First-principles data

According to r2SCAN+rVV10, La4SnSeS2 (space group P2/m) has a second-order elastic constant C44 of 58.7 GPa, a second-order elastic constant C55 of 58.5 GPa, a second-order elastic constant C66 of 42.4 GPa, a second-order elastic constant C15 of -25.5 GPa, a second-order elastic constant C25 of 23.2 GPa and a second-order elastic constant C35 of 0.2 GPa.

At the r²SCAN level, WAl6 (space group Cmcm) shows a second-order elastic constant C44 of 43.3 GPa, a second-order elastic constant C55 of 41.2 GPa and a second-order elastic constant C66 of 61.9 GPa.

According to r²SCAN, CoSbP (space group P21/c) has a second-order elastic constant C46 of -29.6 GPa.

According to r²SCAN, K2Ru(NO)(NO2)2Cl3 (space group P21/m) has a second-order elastic constant C44 of 9.7 GPa, a second-order elastic constant C55 of 10.5 GPa, a second-order elastic constant C66 of 9.2 GPa, a second-order elastic constant C15 of -4.0 GPa, a second-order elastic constant C25 of -1.8 GPa and a second-order elastic constant C35 of -6.2 GPa.

According to r2SCAN+rVV10, Ca5Ge2Te2 (space group Cmce) has a second-order elastic constant C11 of 87.7 GPa, a second-order elastic constant C12 of 21.9 GPa, a second-order elastic constant C13 of 21.9 GPa, a second-order elastic constant C22 of 95.2 GPa, a second-order elastic constant C23 of 23.5 GPa and a second-order elastic constant C33 of 93.2 GPa.

According to r²SCAN, MgZn (space group Cmcm) has a second-order elastic constant C11 of 76.1 GPa, a second-order elastic constant C12 of 30.9 GPa, a second-order elastic constant C13 of 33.7 GPa, a second-order elastic constant C22 of 133 GPa, a second-order elastic constant C23 of 31.6 GPa and a second-order elastic constant C33 of 132 GPa.

At the r2SCAN+rVV10 level, C16H20Co3N14O12 (space group P-1) shows a second-order elastic constant C11 of 27.9 GPa, a second-order elastic constant C12 of 18.7 GPa, a second-order elastic constant C13 of 15.3 GPa, a second-order elastic constant C22 of 54.6 GPa, a second-order elastic constant C23 of 13.1 GPa and a second-order elastic constant C33 of 50.5 GPa.

At the r²SCAN level, Sc2Rh6C (space group Fm-3m) shows a second-order elastic constant C11 of 332 GPa, a second-order elastic constant C12 of 167 GPa and a second-order elastic constant C44 of 122 GPa.

According to r2SCAN+rVV10, Bi4SnS7 (space group P2_1/m) has a second-order elastic constant C44 of 9.0 GPa, a second-order elastic constant C55 of 22.1 GPa, a second-order elastic constant C66 of 27.3 GPa, a second-order elastic constant C15 of -3.1 GPa, a second-order elastic constant C25 of -2.3 GPa and a second-order elastic constant C35 of 3.0 GPa.

At the r²SCAN level, La2Cu2Al3 (space group C2/m) shows a second-order elastic constant C11 of 121 GPa, a second-order elastic constant C12 of 55.0 GPa, a second-order elastic constant C13 of 49.0 GPa, a second-order elastic constant C22 of 140 GPa, a second-order elastic constant C23 of 49.0 GPa and a second-order elastic constant C33 of 127 GPa.

According to r²SCAN, LaAg3Ti4O12 (space group Im-3) has a second-order elastic constant C11 of 308 GPa, a second-order elastic constant C12 of 159 GPa and a second-order elastic constant C44 of 103 GPa.

At the r2SCAN+rVV10 level, Ba2ZnGeO (space group P2_1/m) shows a second-order elastic constant C11 of 87.1 GPa, a second-order elastic constant C12 of 26.0 GPa, a second-order elastic constant C13 of 34.6 GPa, a second-order elastic constant C22 of 114 GPa, a second-order elastic constant C23 of 24.5 GPa and a second-order elastic constant C33 of 71.2 GPa.

At the r²SCAN level, TiReSi (space group P-62m) shows a second-order elastic constant C11 of 444 GPa, a second-order elastic constant C12 of 164 GPa, a second-order elastic constant C13 of 147 GPa, a second-order elastic constant C33 of 354 GPa and a second-order elastic constant C44 of 159 GPa.

According to r²SCAN, YAg(SO4)2 (space group P2_1/m) has a second-order elastic constant C46 of 6.6 GPa.

At the r²SCAN level, Ti2Fe2RhPtAl2 (space group P-4m2) shows a second-order elastic constant C11 of 306 GPa, a second-order elastic constant C12 of 78.0 GPa, a second-order elastic constant C13 of 144 GPa, a second-order elastic constant C33 of 237 GPa, a second-order elastic constant C44 of 115 GPa and a second-order elastic constant C66 of 57.5 GPa.

At the r²SCAN level, LiInSi2O6 (space group C2/c) shows a second-order elastic constant C44 of 71.4 GPa, a second-order elastic constant C55 of 58.0 GPa, a second-order elastic constant C66 of 74.4 GPa, a second-order elastic constant C15 of 14.3 GPa, a second-order elastic constant C25 of 10.4 GPa and a second-order elastic constant C35 of 2.6 GPa.

According to r²SCAN, VW4Cr3 (space group P4/mmm) has a second-order elastic constant C11 of 508 GPa, a second-order elastic constant C12 of 184 GPa, a second-order elastic constant C13 of 180 GPa, a second-order elastic constant C33 of 498 GPa, a second-order elastic constant C44 of 106 GPa and a second-order elastic constant C66 of 108 GPa.

According to r²SCAN, Bi2Cu2O2TeS (space group P4mm) has a second-order elastic constant C11 of 151 GPa, a second-order elastic constant C12 of 54.8 GPa, a second-order elastic constant C13 of 55.9 GPa, a second-order elastic constant C33 of 101 GPa, a second-order elastic constant C44 of 23.6 GPa and a second-order elastic constant C66 of 41.9 GPa.

According to r²SCAN, La2Pd3AgP4 (space group P-4m2) has a second-order elastic constant C11 of 176 GPa, a second-order elastic constant C12 of 90.1 GPa, a second-order elastic constant C13 of 91.7 GPa, a second-order elastic constant C33 of 181 GPa, a second-order elastic constant C44 of 54.7 GPa and a second-order elastic constant C66 of 35.1 GPa.

According to r2SCAN+U, CuCr3O8 (space group C2/m) has a second-order elastic constant C44 of 25.3 GPa, a second-order elastic constant C55 of 54.0 GPa, a second-order elastic constant C66 of 41.2 GPa, a second-order elastic constant C15 of 13.6 GPa, a second-order elastic constant C25 of 17.8 GPa and a second-order elastic constant C35 of 28.1 GPa.

According to r2SCAN+rVV10, C14H22CoN4O10 (space group P-1) has a second-order elastic constant C24 of -3.9 GPa, a second-order elastic constant C25 of -2.2 GPa, a second-order elastic constant C26 of -1.2 GPa, a second-order elastic constant C34 of -3.0 GPa, a second-order elastic constant C35 of -4.9 GPa and a second-order elastic constant C36 of 0.2 GPa.

According to r2SCAN+rVV10, MoSeS (molybdenum sulfide selenide) (space group P-6m2) has a second-order elastic constant C11 of 209 GPa, a second-order elastic constant C12 of 52.5 GPa, a second-order elastic constant C13 of 10.9 GPa, a second-order elastic constant C33 of 48.7 GPa and a second-order elastic constant C44 of 15.6 GPa.

At the r2SCAN+U level, Sr2La2MgMnO8 (space group C2/m) shows a second-order elastic constant C46 of -0.8 GPa.

At the r2SCAN+rVV10 level, Y4BiPSe2 (space group P2/m) shows a second-order elastic constant C11 of 136 GPa, a second-order elastic constant C12 of 38.7 GPa, a second-order elastic constant C13 of 53.4 GPa, a second-order elastic constant C22 of 142 GPa, a second-order elastic constant C23 of 56.3 GPa and a second-order elastic constant C33 of 126 GPa.

At the r2SCAN+rVV10 level, Sr3ScAs3 (space group Pnma) shows a second-order elastic constant C44 of 32.6 GPa, a second-order elastic constant C55 of 27.7 GPa and a second-order elastic constant C66 of 23.4 GPa.

At the r2SCAN+rVV10 level, Cu2ZnGeTe3S (space group Cm) shows a second-order elastic constant C44 of 38.8 GPa, a second-order elastic constant C55 of 39.7 GPa, a second-order elastic constant C66 of 18.4 GPa, a second-order elastic constant C15 of -1.3 GPa, a second-order elastic constant C25 of 0.9 GPa and a second-order elastic constant C35 of -0.1 GPa.

According to r2SCAN+U, NiSnSbO6 (space group C2/c) has a second-order elastic constant C44 of 79.0 GPa, a second-order elastic constant C55 of 68.5 GPa, a second-order elastic constant C66 of 71.5 GPa, a second-order elastic constant C15 of 53.6 GPa, a second-order elastic constant C25 of 6.3 GPa and a second-order elastic constant C35 of 20.4 GPa.

According to r2SCAN+rVV10, SrCoZnP (space group P4/nmm) has a second-order elastic constant C11 of 116 GPa, a second-order elastic constant C12 of 22.3 GPa, a second-order elastic constant C13 of 39.2 GPa, a second-order elastic constant C33 of 94.1 GPa, a second-order elastic constant C44 of 5.3 GPa and a second-order elastic constant C66 of 43.8 GPa.

At the r2SCAN+rVV10 level, CaLa3Y3Se8 (space group R-3m) shows a second-order elastic constant C11 of 117 GPa, a second-order elastic constant C12 of 35.8 GPa, a second-order elastic constant C13 of 53.2 GPa, a second-order elastic constant C33 of 101 GPa, a second-order elastic constant C44 of 57.1 GPa and a second-order elastic constant C14 of -23.9 GPa.

According to r²SCAN, HfZr2Al (space group P4/mmm) has a second-order elastic constant C11 of 178 GPa, a second-order elastic constant C12 of 42.1 GPa, a second-order elastic constant C13 of 88.9 GPa, a second-order elastic constant C33 of 136 GPa, a second-order elastic constant C44 of 88.4 GPa and a second-order elastic constant C66 of 32.0 GPa.

According to r2SCAN+rVV10, CaLaY2Te4 (space group P2/m) has a second-order elastic constant C11 of 97.1 GPa, a second-order elastic constant C12 of 30.6 GPa, a second-order elastic constant C13 of 48.6 GPa, a second-order elastic constant C22 of 98.0 GPa, a second-order elastic constant C23 of 49.8 GPa and a second-order elastic constant C33 of 79.5 GPa.

According to r²SCAN, Hf2ZrNi4Sb4 (space group I-42m) has a second-order elastic constant C11 of 224 GPa, a second-order elastic constant C12 of 71.4 GPa, a second-order elastic constant C13 of 69.2 GPa, a second-order elastic constant C33 of 216 GPa, a second-order elastic constant C44 of 66.1 GPa and a second-order elastic constant C66 of 70.9 GPa.